formula; symmetry; system; method; out-of-plane strain normal to (0001) [%]
Sc5In2N7; R-3m; under biaxial strain of +1.5% in the (0001) plane; PBE; -0.715
ZrSn3S4Se4; P3m1; +1.2% biaxial strain in the (0001) plane; PBE+D3(BJ); -0.880
Mg10ZnPb; P-62m; under biaxial strain of +0.75% in the (0001) plane; PBEsol; -0.657
Cs2Pb2Br3Cl3; R-3m; under biaxial strain of -1% in the (0001) plane; PBEsol; 1.412